Computed values

crystal, symmetry, functional, remark, mean electron effective mass [electron masses]
LuYLa2O4Te2, "Amm2, orthorhombic", r2SCAN+rVV10, -, 3.77
Rb4BeP2 (rubidium beryllium phosphide), "R-3m, rhombohedral", DFT (PBEsol), -, 0.29
Ga4InAs4Sb, "Imm2, orthorhombic", DFT (r2SCAN), -, 0.03
AlInGa3P5 (aluminum indium gallium phosphide), "Cm, monoclinic", hybrid DFT (HSE06), doubtful, 0.36